Calculated properties

HSE06 + spin-orbit coupling predicts that the B-doped a-Ti0.50Si0.50/Si contact (sample 26, dopant on Si site 1 in plane 3, with 4 Si neighbors) has a segregation energy from the bulk of -1.20 eV and a shift of the electron barrier of 0.427 eV.

r²SCAN (VASP, relaxed) gives sample 9 of Si0.5Ge0.5 contacted by amorphous Ti0.50(Si,Ge)0.50 with the Si atom at site 1 of plane 3 (adjacent to 2 Ge and 2 Si) replaced by P a segregation energy from the bulk of -0.238 eV, a shift of the electron barrier of -0.370 eV and a volume added by the dopant of 6.61 Å³.

r²SCAN (VASP, relaxed) gives Sb for Ge in plane 4 (site 3, with 1 Ge and 3 Si as neighbours) at a contact of amorphous Ti0.50(Si,Ge)0.50 on Si0.5Ge0.5, sample 4 a segregation energy from the bulk of -0.407 eV, a shift of the electron barrier of -0.496 eV and a volume added by the dopant of 9.27 Å³.

r²SCAN (VASP, relaxed, spin orbit: False) predicts that the Si/amorphous Ti0.33Si0.67 interface (sample 1) with In in place of Si at site 4 of layer 2 (neighboring atoms: 1 Ti and 4 Si) has a segregation energy from the bulk of -1.01 eV, a shift of the electron barrier of 0.144 eV and a volume added by the dopant of 6.05 Å³.

r²SCAN (VASP, relaxed) gives Se for Si in the film (site 4, with 5 Ti and 2 Si as neighbours) at a contact of amorphous Ti0.50Si0.50 on Si, sample 10 a segregation energy from the bulk of -1.93 eV, a shift of the electron barrier of -0.00371 eV and a volume added by the dopant of -2.27 Å³.

PET-MAD (a learned potential, unrelaxed) predicts that substitutional S on the Si site (site 1, 3 Ti and 3 Ge neighbors) in the amorphous Ti0.33(Si,Ge)0.67 contact film on Si0.5Ge0.5 (sample 4) has a segregation energy from the bulk of -1.38 eV.